Computed values

SiI3CH3 on the Si-terminated C49-TiSi2(021) surface (a < c < b) / detailed balance with unit sticking on optB88-vdW//rev-vdW-DF2 (remark: the same calculation in rev-vdW-DF2 missed its lab check on binding energies) / log10 k_des (s⁻¹) at 200 °C: 10.9 / log10 k_des (s⁻¹) at 300 °C: 11.9 / log10 k_des (s⁻¹) at 400 °C: 12.6
a-InGaZnO4 (cooling rate 3 K/ps), O atom (bonded to 1 In and 2 Ga; to 3 Ga without the defect; 3.50 Å from the defect) at an O vacancy (charge 0; the missing O was bonded to 3 Ga; nearest metals Ga at 1.7 Å, Ga at 1.9 Å, Ga at 2.4 Å, Ga at 2.8 Å and Zn at 3.3 Å) / HSE06 on r2SCAN geometries (remark: such values missed their lab check; a learned potential made the glass) / ¹⁷O quadrupolar coupling constant C_Q: 4.93 MHz
bare Mo(110), Cl atom (in Cl4Ta; bonded to Ta, and to 2 Mo of the surface; one of 2 alike) of the adsorbed product of the step TaCl5 → TaCl4* + Cl*, coverage 0.89 per nm² / PBEsol ΔSCF on r2SCAN+rVV10 geometries (remark: its lab check passed, but had no case like this; the product may have lower forms) / Cl 2p3/2 binding energy (referenced to the Fermi level, calibrated to one measured line): 199.27 eV
L12 HfIr3 / LAK (remark: not checked against measurements) / ρ₀λ product (constant mean free path approximation): 8.86 ×10⁻¹⁶ Ω m²
gas-phase dissociative electron attachment e⁻ + ZnEt2(NCMe) → ZnEt(NCMe)⁻ (as loosely held pieces) + C2H5, NCMe: acetonitrile / PBE0-D3(BJ)//ωB97X-D3(BJ) (remark: not checked against measurements) / reaction threshold energy from thermochemistry at 0 K: 1.70 eV
SiMe2(NMe2)2 adsorbed on Ru(0001), with a quarter layer of O in hcp hollows (2×2), molecularly adsorbed at 0.99 per nm² / r2SCAN+rVV10 (remark: not checked against measurements) / adsorption energy E_ads (negative = exothermic): -1.54 eV
amorphous SiO2 with 4.1 OH per nm², reaction OH* + BuPO3H2 → O2P(OH)Bu* + H2O (BuPO3H2 = butylphosphonic acid), 1.45 nm² cell, gas at 10 Pa / transition-state theory on ωB97M-V//r2SCAN+rVV10 (remark: r2SCAN+rVV10 missed its lab check on sticking probabilities; one patch of a glass that a learned potential made; the slab has a lower form) / log10(r_net / s⁻¹) per site at 150 °C, competing reactions neglected: 0.5 / log10(r_net / s⁻¹) per site at 250 °C, competing reactions neglected: 0.8 / log10(r_net / s⁻¹) per site at 350 °C, competing reactions neglected: -0.1 / log10(r_net / s⁻¹) per site at 450 °C, competing reactions neglected: -0.7
OH-covered monoclinic HfO2(-111) (2.3 terminal OH nm⁻², 2.3 bridging OH nm⁻²), band of the bend of OH bonded to two Hf (the 3rd highest in wavenumber of 4 such; one mode per cell) at the reacting site before the step (O)2HfCl2* + H2O → (O)2HfCl(OH)* + HCl (earlier: HfCl4 binds at O-H and loses Cl as HCl, then the grafted group loses Cl as HCl to another O-H), cell covering 1.3 square nanometres / DFT (PBEsol) (remark: not checked against measurements) / infrared intensity I_⊥ (per cell, field perpendicular to the surface plane): 15 km/mol